Simulation summary

MVS predicts that Rb2CAs2 [C2/m] has a theoretical Eg (direct) of 2.104 eV. WC predicts that Cd3Mg2S5 [R-3m] (-2% biaxial strain parallel to (10-10)) has a theoretical Eg (direct) of 1.251 eV.